Task: estimate the B2GP-PLYP-D3(BJ)//ωB97X-D3(BJ) result for the gas-phase dissociative ionization e⁻ + Mo(PhEt)(CO)2 → Mo(PhEt)(CO)⁺ + CO + 2 e⁻ (PhEt: ethylbenzene) (remark: not checked against measurements).
Answer: thermochemical threshold energy at 0 K 8.62 eV

Task: estimate the ωB97M-V/SMD//B3LYP-D4 result for the aqueous cleavage of the Si-Ge bond of Si(GeH3)F2-GeH3 (a cluster model of SiGe) by HF2⁻ (3 further explicit waters, etchant at 1 mol/L, associative path) (remark: this method missed its lab check; the change with temperature is unreliable; B3LYP-D4 and ωB97M-V disagree, so the saddle may be misplaced; ωB97M-V's barriers for Ge and SiGe are far above those from measured etch rates).
Answer: Gibbs energy barrier at 80 °C (largest rise from the reactants or any minimum reached first) 44.4 kJ/mol and log10 of the Eyring rate per bond in s⁻¹ (80 °C, 1 mol/L of etchant) 6.3

Task: estimate the transition-state theory on r²SCAN-D4//ωB97M-V result for the gas-phase reaction RhF3 + SiH4 → RhHF2 + SiH3F (remark: not checked against measurements; the reactants first form a complex; oxidative addition wasn't searched; at the collision or kT/h limit).
Answer: log10 of the rate per molecule in s⁻¹ under 100 Pa of the co-reactant (400 °C) 6.8

Task: estimate the HSE06 on r²SCAN geometries result for an O atom (bonded to 1 In and 3 Zn; 3.11 Å from the defect) at interstitial H (charge +1; as a hydroxyl; nearest metals Zn at 2.3 Å, In at 2.5 Å, Zn at 2.6 Å, In at 2.7 Å and Zn at 3.2 Å) in amorphous oxide with a metal composition of In:Ga:Zn = 1:1:2 (remark: such values missed their lab check; a learned potential made the glass).
Answer: quadrupole coupling C_Q of ¹⁷O -1.41 MHz

Task: estimate the harmonic transition-state theory on RPBE//rev-vdW-DF2 result for the reaction Ta(N(CH3)2)5(NH3)* → Ta(N(CH3)2)5* + NH3* on N-terminated ε-TaN(10-11).
Answer: log10 of the forward rate constant in s⁻¹ (200 °C) 13.0, log10 of the forward rate constant in s⁻¹ (300 °C) 13.1, log10 of the forward rate constant in s⁻¹ (400 °C) 13.1 and log10 of the backward rate constant in s⁻¹ (300 °C, per site at unit coverages) -8.8

Q: What does r²SCAN ΔSCF give for a Ga atom (with a share of the trapped electrons; neighbours O at 1.88, 2.01 and 2.04 Å; nearest metal Ga at 2.52 Å; 1.55 Å from the defect) at an O vacancy (charge 0; the missing O was bonded to 3 Ga; nearest metals Ga at 1.5 Å, Ga at 1.7 Å, Ga at 2.6 Å, Ga at 3.4 Å and Zn at 3.4 Å) in amorphous In-Ga-Zn oxide (In:Ga:Zn = 1:2:1) (remark: not checked against measurements; a learned potential made the glass)?
A: The core-level Ga 2p binding-energy shift (relative to its element's mean in the defect-free film) is 0.02 eV.

Task: estimate the scalar-relativistic ωB97M-V result for a neutral As atom interacting with a neutral Sb atom in vacuum (lowest-energy spin-unrestricted solution found) (remark: unlike r2SCAN's).
Answer: net number of unpaired spins (0.5 Å apart) 2

Task: estimate the rev-vdW-DF2//r²SCAN+rVV10 result for the reaction RuCl2(CO)2* → RuCl2(CO)2(g) at the added Ru atom (originally bonded to 3 Ru) on adatom-bearing Ru(0001) (1.57 nm² supercell) (remark: not checked against measurements; a state may be metastable; its electronic state is in doubt).
Answer: desorption energy of the etch product 4.55 eV

Task: estimate the HSE06 on r²SCAN+rVV10 geometries result for ZrO2 in the tetragonal P42/nmc structure with Y replacing 6.25% of the cations, charge-balanced by vacancies on 1.56% of the O sites (epitaxial constraint: polar phase (111), biaxial strain +1%, orientation of lowest energy for this phase, 1 SQS, Zr30Y2O63) (remark: not checked against measurements).
Answer: highest filled level relative to the polar Pca21 film's (aligned at the anions) -0.14 eV and lowest empty level relative to the polar Pca21 film's (aligned at the anions) 0.64 eV

Q: What does r²SCAN on HSE06 geometries give for the point defect Co_i in monoclinic HfO2 in P21/c (charge +1, spin 1, about Ci symmetry, nucleus: Hf with 7 O at 2.04 to 2.24 Å, 3.79 Å from the atom with the most spin, mean of 2 alike)?
A: The net spin on the atom (in its Voronoi cell) is 0.003 electrons.

Q: What does HSE06 on r²SCAN geometries give for a Ga atom (neighbours O at 1.81, 1.86, 1.89 and 1.90 Å; nearest metal Ga at 2.74 Å; 3.11 Å from the defect) at an O vacancy (charge +1; the missing O was bonded to 3 Ga; nearest metals Ga at 1.7 Å, Ga at 1.8 Å, Ga at 2.1 Å, Ga at 3.1 Å and Ga at 3.1 Å) in amorphous form of Ga2O3 (remark: not checked against measurements; a learned potential made the glass; this method's Ga and In couplings were 30 to 70% too small in two measured radicals; the isotropic part lacks core polarization; this form is never the stable one in HSE06)?
A: The isotropic ⁶⁹Ga hyperfine coupling is 125 MHz, the principal ⁶⁹Ga hyperfine value (smallest in size) is 121 MHz, the principal ⁶⁹Ga hyperfine value (middle in size) is 121 MHz and the principal ⁶⁹Ga hyperfine value (largest in size) is 133 MHz.

Task: estimate the r²SCAN-D4//ωB97X-D3(BJ) result for cleavage of the MgF–OH bond in gas-phase MgF(OH) (remark: not checked against measurements).
Answer: bond dissociation energy at 0 K 4.43 eV

Q: What does r²SCAN on r²SCAN+rVV10 geometries give for a vacancy of O at the 180° domain wall on (100) in tetragonal BaTiO3 (with a and b clamped to SrTiO3, charge +2, defect at (0, 0.5, 0.5) of the non-polar parent's cell, one defect per 65 Å² of wall, wall moving held flat) (remark: not checked against measurements; uncorrected for its images' field, which can attract the wall)?
A: The barrier for the wall to step through the defect (easier direction) is 0.263 eV, the barrier for the wall to step through the defect (harder direction) is 0.294 eV, the highest overall climb for the wall to pass the defect (easier direction) is 0.353 eV and the highest overall climb for the wall to pass the defect (harder direction) is 0.353 eV.

Q: What does DD-r²SCAN give for the point defect Va_O in monoclinic ZrO2 (O site in a shell of 4 Zr, mean radius 2.21 Å, charge states 0 and -1 with net moments of 0 μB and 1 μB respectively) (remark: the host also self-traps holes; such values missed their lab check)?
A: The vertical emission energy if radiative (hole capture at charge -1) is 4.65 eV.

Task: estimate the transition-state theory on HSE06-D3(BJ)//r²SCAN+rVV10 result for Mo(CO)6 adsorbed on a full inhibitor layer of CF3COOH (bound by CF3COOH + OH* → C2O2F3* + H2O; 3.6 per nm²), less one molecule per cell, on OH-terminated amorphous Al2O3 (7.2 OH nm⁻²) (surface cell area 1.11 nm²) (remark: not checked against measurements; one patch of a glass that a learned potential made; the slab has a lower form; with estimated vibrations).
Answer: Arrhenius activation energy of molecular desorption (250 °C) 0.90 eV, log10 of the rate constant of molecular desorption in s⁻¹ (150 °C) 6.0, log10 of the rate constant of molecular desorption in s⁻¹ (250 °C) 8.1 and log10 of the rate constant of molecular desorption in s⁻¹ (350 °C) 9.4

Task: estimate the r2SCAN meta-GGA result for an O atom (bonded to 2 Ga and 1 Zn; 3.93 Å from the defect) at an O vacancy holding one H (charge +1; as H on metal; the missing O was bonded to 1 Ga and 3 Zn; nearest metals Zn at 1.8 Å, Zn at 1.9 Å, Zn at 2.6 Å, Ga at 3.0 Å and In at 3.4 Å) in amorphous form of InGaZnO4 (remark: such values missed their lab check; a learned potential made the glass).
Answer: quadrupole coupling C_Q of ¹⁷O 3.49 MHz and field-gradient asymmetry η 0.70

Task: estimate the r²SCAN+rVV10 result for the reaction AsH3(g) → AsH2* + H* (dissociative adsorption) at the two atoms of the upper terrace's last dimer (bare Si and bare Si) on clean Si(001)-2x1, rebonded SB-stepped (4.73 nm² supercell) (remark: the steps were kept buckled, though a level form with spins is lower in some methods).
Answer: As-Si distance at the transition state (a bond that the reaction forms) 2.42 Å, H-Si distance at the transition state (a bond that the reaction forms) 2.16 Å, As-H distance at the transition state (a bond that the reaction breaks) 1.63 Å and lower bound on the transition state's imaginary frequency 853 cm-1

Task: estimate the ωB97M-V//ωB97X-D3(BJ) result for the gas-phase dissociative ionization e⁻ + 1,3-C4H6 → CH2CHCHCH⁺ (rearranged) + H + 2 e⁻ (parent molecule: 1,3-butadiene).
Answer: thermochemical threshold energy at 0 K 11.61 eV

Q: What does r²SCAN+rVV10 give for Pca2₁ Hf0.5Zr0.5O2 with 6.25% Sc on cation sites, compensated by vacancies on 1.56% of O sites (ε = -3% (biaxial), (111) film, Hf15Zr15Sc2O63 SQS supercell, uniform P reversal along the tetragonal-mediated path) (remark: not checked against measurements; probably an upper bound)?
A: The switching barrier is 23.5 meV per formula unit.

Q: What does transition-state theory on HSE06-D3(BJ)//r²SCAN+rVV10 give for the reaction [C2H3O2]* + Ru(EtCp)(NC4H4) → EtCp* + [C2H3O2]Ru(NC4H4) (Ru(EtCp)(NC4H4) = (ethylcyclopentadienyl)(pyrrolyl)ruthenium) at a full inhibitor layer of acetic acid (bound by AcOH + OH* → C2H3O2* + H2O; 0.7 per nm²) on methylated amorphous SiO2 (a model of SiOCH), with 2.8 Si-CH3 and 1.4 OH per nm² (1.45 nm² cell, gas at 10 Pa) (remark: not checked against measurements; a higher saddle may lie on the way; from a constrained structure, not a true saddle; one patch of a glass that a learned potential made; the constraint may raise the top; the slab may have a lower form; with estimated vibrations)?
A: The log10 of the rate constant of the reaction from the adsorbed state in s⁻¹ (250 °C) is -26.5.

Q: What does r²SCAN ΔSCF give for an In atom (with a share of the trapped electrons; neighbours O at 2.12, 2.14, 2.25 and 2.32 Å; nearest metal Zn at 2.62 Å; 3.66 Å from the defect) at interstitial H (charge -1; as a hydroxyl; nearest metals Zn at 2.4 Å, In at 2.6 Å, Zn at 2.6 Å, In at 2.7 Å and Zn at 2.9 Å) in amorphous oxide with a metal composition of In:Ga:Zn = 5:1:3 (remark: not checked against measurements; a learned potential made the glass; it may ionize in a larger cell; metals trap two of the electrons, and in HSE06 such forms are almost never as stable as charge +1; includes a lasting rearrangement of the glass; without the cell's charged background, about 0.2 eV higher per unit of positive charge)?
A: The core-level In 3d binding-energy shift (relative to its element's mean in the defect-free film) is -0.85 eV.

Task: estimate the B3LYP-D4/C-PCM with no outer waters result for the aqueous [Ni(CN)(H2O)5]⁺ ion (octahedral, triplet, ligand bound by 1 C; ligand, in any protonation state: cyanide).
Answer: O-H bond length of the most positive H 0.971 Å, zero-point energy 342.7 kJ/mol and coordination number of Ni 6

Q: What does r²SCAN+rVV10 give for N interstitial impurity inside a free-standing trigonal-prismatic (2H) MoS2 monolayer (remark: the same atoms are lower as another defect; such values missed their lab check)?
A: The transition level above valence band (+1/0) is 0.03 eV, the transition level below conduction band (+1/0) is 1.74 eV, the transition level relative to the vacuum level (+1/0) is -6.13 eV, the transition level above valence band (0/-1) is 1.40 eV, the transition level below conduction band (0/-1) is 0.36 eV and the transition level relative to the vacuum level (0/-1) is -4.76 eV.

Q: What does PBE0-D3(BJ)/SMD//B3LYP-D4 give for the Si–O bond-breaking reaction of the SiO2 model cluster Si(OH)3-OSiH3 with HF and AcOH in water (associative route in 1 M pre-associated etchant with 3 extra explicit solvent waters) (remark: this method missed its lab check)?
A: The Gibbs energy of the reactant complex relative to the separated reactants (25 °C) is 12.7 kJ/mol, the Gibbs energy of the first transition state relative to the separated reactants (Si-F forms, 25 °C) is 45.6 kJ/mol, the Gibbs energy of the first intermediate relative to the separated reactants (adduct, 25 °C) is 37.4 kJ/mol, the Gibbs energy of the third transition state relative to the separated reactants (2 H transfers, 25 °C) is 43.9 kJ/mol, the Gibbs energy of the third intermediate relative to the separated reactants (adduct, 25 °C) is 42.1 kJ/mol and the Gibbs energy of the product complex relative to the separated reactants (25 °C) is 3.9 kJ/mol.

Task: estimate the r²SCAN-D4//ωB97X-D3(BJ) result for the gas-phase electron-impact dissociative ionization e + ZrF4(AsH3) → ZrF3(AsH3)⁺ + F + 2e (remark: not checked against measurements).
Answer: thermochemical threshold energy at 0 K 12.95 eV

Task: estimate the LAK + Landauer transport result for the asymmetric 46.8° grain boundary (1 -12 8)/(14 -3 2) (Σ19) in fcc Ir (remark: the same calculation in r2SCAN missed its lab check).
Answer: specific resistance 0.532 fΩ m², mean electron reflection probability 51.7 % and Landauer conductance per area 0.9705 ×10¹⁵ S/m²

Task: estimate the HSE06 on r²SCAN geometries result for an O atom (bonded to 2 In and 1 Zn; 3.21 Å from the defect) at an O vacancy (charge 0; the missing O was bonded to 1 In and 3 Zn; nearest metals Zn at 1.4 Å, Zn at 1.8 Å, Zn at 1.9 Å, In at 2.3 Å and Zn at 3.0 Å) in amorphous indium-zinc oxide (1:1 In:Zn) (remark: such values missed their lab check; a learned potential made the glass).
Answer: quadrupole coupling C_Q of ¹⁷O 4.93 MHz

Task: estimate the ωB97M-V/C-PCM//B3LYP-D4 with no outer waters result for NH3 binding to [Cr(H2O)6]³⁺ in water (giving [Cr(NH3)(H2O)5]³⁺ + H2O) (remark: the same calculation in ωB97M-V/SMD missed its lab check).
Answer: log10 of the binding constant at 25 °C 9.4

Task: estimate the harmonic transition-state theory on rev-vdW-DF2 result for the reaction N2H4* + Cl* → NH2NH* + HCl* on Mo(110) precovered with 8.9 Cl per nm² (1.12 nm² cell) (remark: this method missed its lab check on clean surfaces' barriers; the layer rearranges into a higher form than its reference, and a lower one may exist; the barrier may be too high, as the path starts above the reactants' lowest state).
Answer: log10 of the forward rate constant in s⁻¹ (200 °C, per site at unit coverages) 7.2, log10 of the forward rate constant in s⁻¹ (300 °C, per site at unit coverages) 8.5, log10 of the forward rate constant in s⁻¹ (400 °C, per site at unit coverages) 9.4 and log10 of the backward rate constant in s⁻¹ (300 °C, per site at unit coverages) 6.2

Task: estimate the HISS result for a near-interfacial O vacancy with incorporated hydrogen and fluorine in the all-amorphous SiO2/InGaZnO4 heterostructure (model no. 2) (1.2 Å from interface 1 on the amorphous InGaZnO4 side) (remark: one site in one model; the defect moves or rebonds away from this site; a nearby site is lower; a lower structure may be missing; not checked against measurements).
Answer: binding energy (positive if bound) relative to a free H atom and a free F atom (charge +2 before and after) 6.99 eV, binding energy (positive if bound) relative to a free H atom and a free F atom (Fermi level at the VBM of amorphous InGaZnO4) 6.99 eV and binding energy (positive if bound) relative to a free H atom and a free F atom (Fermi level at mid-gap of amorphous InGaZnO4) 6.99 eV

Task: estimate the ωB97M-V//r²SCAN+rVV10 result for the reaction CH3* → CH2* + H* (decomposition of an adsorbed fragment; the group's H moves to a surface C atom that is two bonds from its site) at two neighbouring atoms of a step's edge (C-CH3 and bare C) on otherwise hydrogen-covered (0001) face of 4H-SiC with bilayer steps (2.62 nm² supercell) (remark: not checked against measurements).
Answer: reaction energy -0.31 eV

Q: What does scalar-relativistic PBE0 give for a neutral Ne atom interacting with a neutral Hg atom in vacuum (lowest state found, head-on (180° c.m. scattering), c.m. energies) (remark: not checked against measurements)?
A: The distance of closest approach (at 1 eV) is 2.194 Å, the distance of closest approach (at 3 eV) is 1.882 Å, the distance of closest approach (at 10 eV) is 1.560 Å, the distance of closest approach (at 30 eV) is 1.290 Å, the distance of closest approach (at 100 eV) is 1.003 Å and the distance of closest approach (at 300 eV) is 0.759 Å.